First-principles data

Compound & Space group & Method & Result \\
\hline
orthorhombic ScAgSbS₄ & Imma & r²SCAN & silver 4d density of states at the Fermi energy per eV per silver atom 0.087; scandium 3d density of states at the Fermi energy per eV per scandium atom 0.31; antimony 5s density of states at the Fermi energy per eV per antimony atom 0.44; antimony 5p density of states at the Fermi energy per eV per antimony atom 0.028; sulfur 3p density of states at the Fermi energy per eV per sulfur atom 0.30 \\
orthorhombic Cr-Rh-Zn compound CrRh₆Zn₅ & Cmmm & r²SCAN & chromium 3d density of states at the Fermi energy per eV per chromium atom 0.65; rhodium 4d density of states at the Fermi energy per eV per rhodium atom 0.58; zinc 3d density of states at the Fermi energy per eV per zinc atom 0.020 \\
orthorhombic Y-Pd-Al compound Y₂Pd₃Al₅ & Ibam & r²SCAN & yttrium 4d density of states at the Fermi energy per eV per yttrium atom 0.65; palladium 4d density of states at the Fermi energy per eV per palladium atom 0.21; aluminum 3p density of states at the Fermi energy per eV per aluminum atom 0.32 \\
orthorhombic Mg-Rh-Al compound MgRhAl₃ & Pnma & r²SCAN & rhodium 4d density of states at the Fermi energy per eV per rhodium atom 0.31; aluminum 3p density of states at the Fermi energy per eV per aluminum atom 0.32 \\
Cu2MnS3 & Fdd2 & r²SCAN & copper 3d density of states at the Fermi energy per eV per copper atom 0.43; manganese 3d density of states at the Fermi energy per eV per manganese atom 0.36; sulfur 3p density of states at the Fermi energy per eV per sulfur atom 0.47 \\
Ni3Sb & Pmmn & r²SCAN & nickel 3d density of states at the Fermi energy per eV per nickel atom 0.74; antimony 5s density of states at the Fermi energy per eV per antimony atom 0.060; antimony 5p density of states at the Fermi energy per eV per antimony atom 0.33 \\
SmPtGe & Pmmn & r²SCAN & samarium 5d density of states at the Fermi energy per eV per samarium atom 0.36; platinum 5d density of states at the Fermi energy per eV per platinum atom 0.17; germanium 4s density of states at the Fermi energy per eV per germanium atom 0.017; germanium 4p density of states at the Fermi energy per eV per germanium atom 0.26 \\
orthorhombic Ti-Ir-Pt compound Ti₂Ir₅Pt & Pbam & r²SCAN & titanium 3d density of states at the Fermi energy per eV per titanium atom 0.27; iridium 5d density of states at the Fermi energy per eV per iridium atom 0.50; platinum 5d density of states at the Fermi energy per eV per platinum atom 0.27 \\
hexagonal Sc-Zr-Rh compound ScZrRh₆ & P6₃/mmc & r²SCAN & scandium 3d density of states at the Fermi energy per eV per scandium atom 0.63; zirconium 4d density of states at the Fermi energy per eV per zirconium atom 1.06; rhodium 4d density of states at the Fermi energy per eV per rhodium atom 0.79 \\
tetragonal Sr-Cu-Zn-Ga compound Sr₂Cu₄ZnGa₃ & P-4m2 & r²SCAN & strontium 4d density of states at the Fermi energy per eV per strontium atom 0.61; copper 3d density of states at the Fermi energy per eV per copper atom 0.12; zinc 3d density of states at the Fermi energy per eV per zinc atom 0.010; gallium 4s density of states at the Fermi energy per eV per gallium atom 0.052; gallium 4p density of states at the Fermi energy per eV per gallium atom 0.74 \\
cubic Sc-Rh compound ScRh₂ & Fd-3m & r²SCAN & scandium 3d density of states at the Fermi energy per eV per scandium atom 0.49; rhodium 4d density of states at the Fermi energy per eV per rhodium atom 0.51 \\
monoclinic Mg-Ga compound Mg₄Ga₅ & C2/m & r²SCAN & gallium 4s density of states at the Fermi energy per eV per gallium atom 0.088; gallium 4p density of states at the Fermi energy per eV per gallium atom 0.33 \\